Task: estimate the r²SCAN+D4 result for Tl2Li2STe2Se (C2, monoclinic) (remark: doubtful: it includes the strain energy of another functional's geometry).
Answer: mixing energy relative to Li2Tl2STe3 and Li2Tl2SSe3 in the C2 structure 5.198 meV atom⁻¹